formula & space group & system & theory & remark & result \\
\hline
CaScZn$_4$ & F-43m & Zr at the Sc position, on 1 of 4 sublattice sites & r2SCAN & - & density of states within about 0.4 eV of the Fermi level 0.509 states/eV per atom \\
Cu$_2$BSe$_3$ & Cmc2$_1$ & (100) slab, 5.5 Å thick layer & r2SCAN & - & surface energy 0.40 J/m² \\
MgHf$_2$O$_5$ & Cmcm & - & MACE-MPA-0 (machine-learned potential) & without LO-TO splitting & top optical phonon 682 cm⁻¹ \\
Ga$_3$BN$_2$P$_2$ & P3m1 & (11-20) slab, 5.0 Å thick layer & WC & doubtful: it includes the strain energy of another functional's geometry & surface energy 0.87 J/m² \\